DFT results

When a Si(C) center in C (Fd-3m, No. 227) (neutral, 1e20 defects/cm³) is calculated with PBEsol (partly with r2SCAN force constants) + T-matrix and Boltzmann transport (remark: the same calculation in r2SCAN missed its lab check), the mean phonon-defect scattering rate at 4 THz (force-constant perturbation only) is 0.078 ns⁻¹, the mean phonon-defect scattering rate at 6 THz (force-constant perturbation only) is 0.41 ns⁻¹, the mean phonon-defect scattering rate at 8 THz (force-constant perturbation only) is 1.4 ns⁻¹, the mean phonon-defect scattering rate at 12 THz (force-constant perturbation only) is 9.4 ns⁻¹, the mean phonon-defect scattering rate at 16 THz (force-constant perturbation only) is 76 ns⁻¹ and the mean phonon-defect scattering rate at 24 THz (force-constant perturbation only) is 59 ns⁻¹.
We ran r2SCAN + T-matrix and Boltzmann transport on an O(i) center in 3C-SiC (F-43m, No. 216) (neutral, 1e20 defects/cm³) (remark: this method missed its lab check; rough, as an atom is too loosely held to be harmonic) and found that its mean phonon-defect scattering rate at 2 THz (force-constant perturbation only) is 600 ns⁻¹, its mean phonon-defect scattering rate at 3 THz (force-constant perturbation only) is 22 ns⁻¹, its mean phonon-defect scattering rate at 4 THz (force-constant perturbation only) is 15 ns⁻¹, its mean phonon-defect scattering rate at 6 THz (force-constant perturbation only) is 49 ns⁻¹, its mean phonon-defect scattering rate at 8 THz (force-constant perturbation only) is 84 ns⁻¹ and its mean phonon-defect scattering rate at 12 THz (force-constant perturbation only) is 54 ns⁻¹.
We ran r2SCAN + T-matrix and Boltzmann transport on a Ga(In) center in InP (neutral, 1e20 defects/cm³) (remark: this method missed its lab check) and found that its mean phonon-defect scattering rate at 0.5 THz (force-constant perturbation only) is 0.0061 ns⁻¹, its mean phonon-defect scattering rate at 1 THz (force-constant perturbation only) is 0.15 ns⁻¹, its mean phonon-defect scattering rate at 1.5 THz (force-constant perturbation only) is 2.1 ns⁻¹, its mean phonon-defect scattering rate at 2 THz (force-constant perturbation only) is 15 ns⁻¹ and its mean phonon-defect scattering rate at 3 THz (force-constant perturbation only) is 24 ns⁻¹.
We ran r2SCAN + T-matrix and Boltzmann transport on a Fe(Al) center in AlAs (neutral, 5 unpaired electrons, 1e20 defects/cm³) (remark: this method missed its lab check; leaves out scattering by the defect's spin or reorientation) and found that its mean phonon-defect scattering rate at 0.5 THz (force-constant perturbation only) is 0.0081 ns⁻¹, its mean phonon-defect scattering rate at 1 THz (force-constant perturbation only) is 0.14 ns⁻¹, its mean phonon-defect scattering rate at 1.5 THz (force-constant perturbation only) is 0.77 ns⁻¹, its mean phonon-defect scattering rate at 2 THz (force-constant perturbation only) is 2.8 ns⁻¹, its mean phonon-defect scattering rate at 3 THz (force-constant perturbation only) is 15 ns⁻¹ and its mean phonon-defect scattering rate at 4 THz (force-constant perturbation only) is 26 ns⁻¹.
We ran PBEsol (partly with r2SCAN force constants) + T-matrix and Boltzmann transport on a B(In) center in InAs (neutral, 1e20 defects/cm³) (remark: the same calculation in r2SCAN missed its lab check; the host's gap nearly or wholly closes in this functional) and found that its mean phonon-defect scattering rate at 0.5 THz (force-constant perturbation only) is 0.094 ns⁻¹, its mean phonon-defect scattering rate at 1 THz (force-constant perturbation only) is 4.1 ns⁻¹, its mean phonon-defect scattering rate at 1.5 THz (force-constant perturbation only) is 53 ns⁻¹ and its mean phonon-defect scattering rate at 2 THz (force-constant perturbation only) is 61 ns⁻¹.
We ran HSE06 (partly with r2SCAN force constants) + T-matrix and Boltzmann transport on an As(Ga) center in GaP (neutral, 1e20 defects/cm³) (remark: the same calculation in r2SCAN missed its lab check; from a small supercell, whose images affect the defect strongly; the force constants are rough) and found that its mean phonon-defect scattering rate at 0.5 THz (force-constant perturbation only) is 0.30 ns⁻¹, its mean phonon-defect scattering rate at 1 THz (force-constant perturbation only) is 7.5 ns⁻¹, its mean phonon-defect scattering rate at 1.5 THz (force-constant perturbation only) is 110 ns⁻¹, its mean phonon-defect scattering rate at 2 THz (force-constant perturbation only) is 300 ns⁻¹ and its mean phonon-defect scattering rate at 3 THz (force-constant perturbation only) is 74 ns⁻¹.
When interstitial As in BN (F-43m) (charge +3, no free-carrier scattering, 1e20 defects/cm³) is calculated with HSE06 (partly with r2SCAN force constants) + T-matrix and Boltzmann transport (remark: the same calculation in r2SCAN missed its lab check on dopants that give free carriers; the defect's scattering is probably a little low), the mean phonon-defect scattering rate at 3 THz (force-constant perturbation only) is 1.1 ns⁻¹, the mean phonon-defect scattering rate at 4 THz (force-constant perturbation only) is 3.8 ns⁻¹, the mean phonon-defect scattering rate at 6 THz (force-constant perturbation only) is 28 ns⁻¹, the mean phonon-defect scattering rate at 8 THz (force-constant perturbation only) is 200 ns⁻¹, the mean phonon-defect scattering rate at 12 THz (force-constant perturbation only) is 270 ns⁻¹ and the mean phonon-defect scattering rate at 16 THz (force-constant perturbation only) is 160 ns⁻¹.
We ran r2SCAN + T-matrix and Boltzmann transport on a Ta(B) center in zinc-blende BP (F-43m, No. 216) (neutral, 2 unpaired electrons, 1e20 defects/cm³) (remark: this method missed its lab check; leaves out scattering by the defect's spin or reorientation) and found that its mean phonon-defect scattering rate at 1.5 THz (force-constant perturbation only) is 0.19 ns⁻¹, its mean phonon-defect scattering rate at 2 THz (force-constant perturbation only) is 0.64 ns⁻¹, its mean phonon-defect scattering rate at 3 THz (force-constant perturbation only) is 3.7 ns⁻¹, its mean phonon-defect scattering rate at 4 THz (force-constant perturbation only) is 15 ns⁻¹, its mean phonon-defect scattering rate at 6 THz (force-constant perturbation only) is 260 ns⁻¹ and its mean phonon-defect scattering rate at 8 THz (force-constant perturbation only) is 190 ns⁻¹.
We ran PBEsol (partly with r2SCAN force constants) + T-matrix and Boltzmann transport on a Li(Ga) center in GaAs (charge -2, no free-carrier scattering, 1e20 defects/cm³) (remark: the same calculation in r2SCAN missed its lab check on dopants that give free carriers; the defect's scattering is probably a little low; the change in the bonds probably reaches beyond the atoms calculated; from a small supercell, whose images affect the defect strongly) and found that its mean phonon-defect scattering rate at 0.5 THz (force-constant perturbation only) is 0.085 ns⁻¹, its mean phonon-defect scattering rate at 1 THz (force-constant perturbation only) is 2.3 ns⁻¹, its mean phonon-defect scattering rate at 1.5 THz (force-constant perturbation only) is 72 ns⁻¹, its mean phonon-defect scattering rate at 2 THz (force-constant perturbation only) is 68 ns⁻¹, its mean phonon-defect scattering rate at 3 THz (force-constant perturbation only) is 51 ns⁻¹ and its mean phonon-defect scattering rate at 4 THz (force-constant perturbation only) is 63 ns⁻¹.
We ran HSE06 (partly with r2SCAN force constants) + T-matrix and Boltzmann transport on a C(O) center in MgO (charge -2, no free-carrier scattering, 1e20 defects/cm³) (remark: the same calculation in r2SCAN missed its lab check on dopants that give free carriers; the defect's scattering is probably a little low) and found that its mean phonon-defect scattering rate at 2 THz (force-constant perturbation only) is 0.16 ns⁻¹, its mean phonon-defect scattering rate at 3 THz (force-constant perturbation only) is 0.82 ns⁻¹, its mean phonon-defect scattering rate at 4 THz (force-constant perturbation only) is 4.1 ns⁻¹, its mean phonon-defect scattering rate at 6 THz (force-constant perturbation only) is 64 ns⁻¹, its mean phonon-defect scattering rate at 8 THz (force-constant perturbation only) is 170 ns⁻¹ and its mean phonon-defect scattering rate at 12 THz (force-constant perturbation only) is 170 ns⁻¹.
When a Fe(In) center in bixbyite In2O3 (Ia-3, No. 206) (S6-symmetric In site, neutral, 5 unpaired electrons, 1e20 defects/cm³) is calculated with r2SCAN + T-matrix and Boltzmann transport (remark: this method missed its lab check; leaves out scattering by the defect's spin or reorientation), the mean phonon-defect scattering rate at 0.5 THz (force-constant perturbation only) is 0.0019 ns⁻¹, the mean phonon-defect scattering rate at 1 THz (force-constant perturbation only) is 0.031 ns⁻¹, the mean phonon-defect scattering rate at 1.5 THz (force-constant perturbation only) is 0.17 ns⁻¹, the mean phonon-defect scattering rate at 2 THz (force-constant perturbation only) is 0.65 ns⁻¹, the mean phonon-defect scattering rate at 3 THz (force-constant perturbation only) is 16 ns⁻¹ and the mean phonon-defect scattering rate at 4 THz (force-constant perturbation only) is 29 ns⁻¹.
When a Ge(Al) center in AlN (charge +1, no free-carrier scattering, 1e20 defects/cm³) is calculated with PBEsol (partly with r2SCAN force constants) + T-matrix and Boltzmann transport (remark: the same calculation in r2SCAN missed its lab check on dopants that give free carriers; the defect's scattering is probably a little low), the mean phonon-defect scattering rate at 2 THz (force-constant perturbation only) is 0.021 ns⁻¹, the mean phonon-defect scattering rate at 3 THz (force-constant perturbation only) is 0.13 ns⁻¹, the mean phonon-defect scattering rate at 4 THz (force-constant perturbation only) is 0.39 ns⁻¹, the mean phonon-defect scattering rate at 6 THz (force-constant perturbation only) is 2.3 ns⁻¹, the mean phonon-defect scattering rate at 8 THz (force-constant perturbation only) is 8.7 ns⁻¹ and the mean phonon-defect scattering rate at 12 THz (force-constant perturbation only) is 9.2 ns⁻¹.